[B3LYP] tetraboron carbide in Cm: volume = 7 Å3/atom